Simulation summary

formula & space group & case & theory & remark & ionization energy [eV] & lab value \\
\hline
NaN3 & C2/m & (100) surface, 11.8 Å film & DFT (LDA) & - & 5.78 & - \\
In6Se5S & - & two-dimensional structure & PBE0@PBE & doubtful & 6.88 & - \\
Ga2NAs & #156 & (11-20) slab, 3.6 Å thick layer & PW91 & - & 5.23 & - \\
orthorhombic magnesium silicon nitride & #33 & (100) slab, 5.3 Å thick layer & DFT (PBE) & - & 4.68 & - \\
Si2GeSn & R3m & (11-20) surface, 8.2 Å film, hydrogen-capped & hybrid DFT (HSE06) & - & 4.96 & - \\
germanium(IV) oxide & #20 & (110) slab, 4.4 Å thick layer & PBE+D3(BJ) & - & 8.25 & - \\
AlInO3 & #161 & (11-20) slab, 7.7 Å thick layer & DFT (PBEsol) & - & 6.63 & - \\
Al2GaNP2 & #156 & (11-20) slab, 7.3 Å thick layer & MS2 & - & 5.86 & - \\
GeSiO4 & #20 & (110) slab, 15.0 Å thick layer & DFT (LDA) & - & 8.52 & - \\
Sb3N5 & #63 & (001) slab, 15.6 Å thick layer & rSCAN & - & 6.02 & - \\
zinc blende carborundum & - & (110) slab, film thickness: 12.3 Å, termination: H & PBEsol+D3 & - & 5.06 & - \\
Mg2Zn4S3Te3 & #8 & (010) slab, 18.5 Å thick layer & DFT (r2SCAN) & - & 5.54 & - \\
Hf2ZrTiS8 & #10 & two-dimensional structure, 3 layers thick & hybrid DFT (HSE06) & - & 6.77 & - \\
diantimony tritelluride & - & two-dimensional structure & DFT (r2SCAN) & - & 4.88 & - \\
In4AlAs5 & #8 & (010) slab, 8.6 Å thick layer & DFT (PBEsol) & - & 5.04 & - \\
MnBi2Se2Te2 & #166 & two-dimensional structure, 2 layers thick & hybrid DFT (HSE06) & - & 5.66 & - \\
Ga2AlSb3 & #156 & (11-20) slab, 4.4 Å thick layer & DFT (r2SCAN) & - & 5.14 & - \\
HfMoN2 & #187 & (11-20) slab, 4.5 Å thick layer & DFT (r2SCAN) & - & 3.62 & - \\
antifluorite Li2Se & Fm-3m & (111) surface, 17.2 Å film & DFT (r2SCAN) & - & 4.76 & - \\
Al4P3As & #160 & (11-20) slab, 5.9 Å thick layer & DFT (LDA) & - & 5.58 & - \\
CuPt-ordered GaAlAs2 & R3m & (11-20) surface, 18.0 Å film & PW91 & - & 5.03 & - \\
plumbous iodide & - & two-dimensional structure & DFT (r2SCAN) & - & 6.70 & - \\
MgO & Fm-3m & (001) surface, 6.3 Å film & PBE+D2 & - & 5.23 & MgO (Fm-3m): ionisation energy 9.1 eV (UPS) \\
rhombohedral chromic chloride & - & two-dimensional structure, 2 layers thick & DFT (LDA) & - & 6.32 & - \\
Hf2CoAuSn2 & R3m & (11-20) surface, 4.4 Å film & DFT (LDA) & - & 4.21 & - \\
zinc blende boron monophosphide & #216 & (110) slab, 16.0 Å thick layer & DFT (PBEsol) & - & 5.48 & - \\
BeZnO2 & P3m1 & (11-20) surface, 5.9 Å film & DFT (PBE) & - & 6.14 & - \\
aluminium antimonide & - & (110) slab, 13.2 Å thick layer & PBEsol+D3 & - & 4.88 & ionisation energy 5.22 eV (single crystal, (110) face, 2e+17 carriers per cm³, 300 K, p-type, photoemission threshold) \\
bct C & I4/mmm & (101) surface, 4.3 Å film, hydrogen-capped & DFT (PBE) & - & 3.62 & - \\
TiTaO4 & #109 & (110) slab, 4.8 Å thick layer & DFT (r2SCAN) & - & 4.19 & - \\
Cd2ZnS2Se & #119 & (100) slab, 6.1 Å thick layer & r2SCAN+D4 & - & 5.83 & - \\
barium disulfide & #63 & (001) slab, 6.0 Å thick layer & RPBE & - & 3.81 & - \\